{"formula": "Co3PtSi4", "sg": "R3, No. 146", "case": "sheared by +1.2% between the [0001] and [1-100] axes", "xc": "PBEsol", "average distance from each atom to its closest neighbor [Å]": 2.346, "d_min(Pt–first shell) [Å]": 2.412, "longest center-to-vertex distance in the Pt coordination polyhedron [Å]": 2.792}
{"formula": "SbInSe2Te", "case": "sheet, +1% biaxial strain in its plane", "xc": "PBEsol", "average distance from each atom to its closest neighbor [Å]": 2.844, "vertical height h between the lowest and highest atoms [Å]": 6.541, "d_min(Sb–first shell) [Å]": 2.801, "longest center-to-vertex distance in the Sb coordination polyhedron [Å]": 2.986}
{"formula": "CaTi4S8", "sg": "R-3m, No. 166", "case": "[11-20] axis strained by +2%, remaining dimensions unchanged", "xc": "PBE", "average distance from each atom to its closest neighbor [Å]": 2.470, "d_min(Ca–first shell) [Å]": 2.798, "longest center-to-vertex distance in the Ca coordination polyhedron [Å]": 2.821}
{"formula": "ZrSSe", "sg": "R3m", "case": "on the lattice of SnSSe", "xc": "PBE", "average distance from each atom to its closest neighbor [Å]": 2.627, "Zr-site bond length averaged over the 6 nearest neighbours [Å]": 2.654}
{"formula": "HfWS3Se", "sg": "P3m1, No. 156", "case": "fixed ReWS3Se cell", "xc": "PBE+D3(BJ)", "average distance from each atom to its closest neighbor [Å]": 2.462, "Hf-site bond length averaged over the 6 nearest neighbours [Å]": 2.480}
{"formula": "In2Sc3N5", "sg": "C2/m", "case": "on the lattice of Y2Sc3N5", "xc": "PBEsol", "average distance from each atom to its closest neighbor [Å]": 2.268, "In-site bond length averaged over the 6 nearest neighbours [Å]": 2.353}
{"formula": "Sb3AsSe3", "sg": "R3m", "case": "+2.4% uniaxial strain along [1-100], other dimensions held", "xc": "PBE+D3(BJ)", "average distance from each atom to its closest neighbor [Å]": 2.486, "d_min(Se–first shell) [Å]": 2.406, "longest center-to-vertex distance in the Se coordination polyhedron [Å]": 2.591}
{"formula": "Cd4Se3S", "sg": "Pm-3m, No. 221", "case": "under biaxial strain of +2% in the (001) plane, other dimensions fixed", "xc": "PBEsol", "average distance from each atom to its closest neighbor [Å]": 2.783, "d_min(Cd–first shell) [Å]": 2.783, "longest center-to-vertex distance in the Cd coordination polyhedron [Å]": 2.839}